DFT results

Task: estimate the r2SCAN result for orthorhombic Al2Ga2N3P (Cmm2, No. 35).
Answer: average electron effective mass 0.25 m₀

Task: estimate the HSE06 result for Ge5S2Te3 (Cm).
Answer: average electron effective mass 0.20 m₀

Task: estimate the PBEsol result for BeGeN2 (I-42d) (remark: doubtful).
Answer: average electron effective mass 0.37 m₀

Q: What does GLLB-SC give for monoclinic Ba3NF3 (P21/m, No. 11)?
A: The average electron effective mass is 0.72 m₀.